Crystal  Space group  Functional  Remark  m*$_e$ along the heaviest axis [mₑ]
hexagonal MoSeS  P$\bar{6}$m2, no. 187  r²SCAN+D4  or more  50
monoclinic Rb$_2$AgAuBr$_6$  C2/m, no. 12  r²SCAN+rVV10  or more  50